formula, space group, case, functional, remark, result
a Ge vacancy near the interface of SiO2 on relaxed Si0.25Ge0.75(001), -, "4.7 Å into the Si0.25Ge0.75 from interface 2, at a site bonded to 3 Ge + 1 Si", hybrid DFT (HSE06), one site in one model; this method missed its lab check, isotropic 73Ge hyperfine parameter at the most spin-polarized atom in charge state -3 -222.4 MHz
a regular Si-O bond near the interface of HfO2/nitrided SiO2 on Si(001), -, "1.4 Å into the amorphous SiO2 from interface 2, the first interface of SiO2 with HfO2, total charge 0, reaction: Si-O + H2 → Si-H + H-O", hybrid DFT (HSE06), one path at one site in one model; an end point may not be fully relaxed; the reactants have a lower arrangement; not checked against measurements, EIS relative to neutral site + H2(g) 0.20 eV
amorphous Ga-Zn-O with Ga:Zn = 1:5, -, "O vacancy holding one H (charge 0; as H on metal; the missing O was bonded to 5 Zn; nearest metals Zn at 2.0 Å, Zn at 2.2 Å, Zn at 2.2 Å, Zn at 2.4 Å and Zn at 2.5 Å)", HSE06 on r2SCAN geometries, not checked against measurements; a learned potential made the glass; it may ionize in a larger cell; this form is never the stable one in HSE06, "overall ESR hyperfine broadening from In, Ga and H nuclei (standard deviation σ) 2.1 mT; standard deviation of the complete electron paramagnetic resonance line shape from hyperfine coupling to all indium, gallium and hydrogen nuclei but the single largest contributor 1.6 mT; participation ratio P of the spin distribution (~150-atom cell, whole cell = 1) 0.054"
"amorphous mixed oxide of indium, gallium and zinc in the atomic proportions 2:1:1", -, "O atom (bonded to 2 Ga; to 1 In and 2 Ga without the defect; 2.58 Å from the defect) at an O vacancy with one H 3.7 Å away (charge -1; as H on metal; the missing O was bonded to 1 In, 1 Ga and 1 Zn; the metals nearest to the vacant site are In at 2.2 Å, In at 2.6 Å, Ga at 3.3 Å, Zn at 3.6 Å and Ga at 3.8 Å)", HSE06 on r2SCAN geometries, "such values missed their lab check; a learned potential made the glass; it may ionize in a larger cell; metals trap two of the electrons, and in HSE06 such forms are almost never as stable as charge +1; includes a lasting rearrangement of the glass", electric quadrupole coupling constant C_Q of the O-17 nucleus 4.50 MHz
zinc-blende InP, F-43m, "interstitial Ar, in the lowest form on its migration path", DFT (r2SCAN), a rival form or path lies close; this method missed its lab check, relaxation volume in charge state 0 25.8 Å^3
H3O⁺-mediated Ga–O bond hydrolysis in GaCl2(H2O)–OGa(OH)2(H2O) (Ga2O3 cluster model) in aqueous solution, -, "3 additional explicit water molecules, 1 M etchant, hydrolysis", LC-ωPBE-D3(BJ)/SMD//B3LYP-D4, "this method missed its lab check; the metal has fewer neighbors than in many solids, so may react far more easily than its film; the metal may hold too few waters; ωB97M-V's barriers on metals are below measured ones; forms with a further bridge, which can be much lower, were left out", largest free energy barrier at 25 °C measured from the reactants or any preceding minimum 26.5 kJ/mol; log10 of the pseudo-first-order Eyring rate constant per bond in s⁻¹ at 25 °C and 1 mol/L etchant 8.1
diffusion of magnesium along the Σ3 (112)[1-10] symmetrical tilt grain boundary in face-centered cubic rhodium, -, -, DFT (r2SCAN), this method missed its lab check, energy change on segregation from the lowest-energy site in bulk Rh (negative if energetically favourable) -0.16 eV
Cu, Fm-3m, "randomly placed I atoms on Cu sites, 2.9 per 100 lattice sites", DFT (PBEsol), -, typical I–I nearest-neighbor distance 3.87 Å; typical separation of I from its nearest Cu neighbour 2.60 Å; typical Cu–Cu nearest-neighbor distance 2.47 Å
"lone lead atom on a free-standing one-layer 1T-PtSe2 membrane with two Se vacancies, one in each face and as near each other as possible", -, -, r2SCAN+rVV10, this method missed its lab check; may not be converged, "E_bind at the most favourable binding site, free-atom reference, positive when bound 4.17 eV; energy at the penetration transition state, referenced to the free atom -2.86 eV; ΔE at the most stable site vs. bulk Pb -1.07 eV; ETS for penetration vs. bulk Pb 0.24 eV; relative energy of the deepest site (zero: adatom on pristine sheet) -2.63 eV; saddle-point energy for permeation through the sheet, relative to an adatom on the pristine sheet -1.32 eV"
reaction Pt(MeCp)(CH3)3* → Pt(MeCp)(CH3)2* + CH3* on Pt(111), -, -, harmonic transition-state theory on optB88-vdW//rev-vdW-DF2, "the same calculation in rev-vdW-DF2 missed its lab check on barriers; only an estimate, as no saddle converged", log10 k_fwd (s⁻¹) at 200 °C 6.5; log10 k_fwd (s⁻¹) at 300 °C 7.5; log10 k_fwd (s⁻¹) at 400 °C 8.2; log₁₀ of the surface reaction probability per collision from the gas phase at 300 °C 0.0
"amorphous mixed oxide of indium, gallium and zinc in the atomic proportions 2:2:1", -, "O atom (of a hydroxyl; neighbours Ga at 2.08 Å (which has 5 O), In at 2.23 Å (6 O), In at 2.33 Å (5 O); H at 0.973 Å; 0.97 Å from the defect) at interstitial H (charge +1; as a hydroxyl; nearest metals Ga at 2.5 Å, In at 2.7 Å, Ga at 2.8 Å, Zn at 2.8 Å and In at 2.9 Å), convolved with a 1 eV broadening function, energies calibrated on the observed peak of ZnO", r2SCAN with half a core hole, such values missed their lab check; a learned potential made the glass, X-ray absorption onset E_onset at the O K edge (0.25 Mb criterion) 533.88 eV; O K-edge absorption centroid position in the 528–548 eV window 539.88 eV; O K-edge NEXAFS peak position (1st of 2) 538.4 eV; absorption peak position E_peak at the O K edge (peak 2 of 2) 540.3 eV
gas-phase protolysis YCp3 + HCOOH → Y(HCOO)Cp2 + CpH, -, -, ωB97M-V//ωB97X-D3(BJ), this method missed its lab check on activation energies, activation enthalpy at 298 K relative to the separated reactants on the singlet surface -25.8 kJ/mol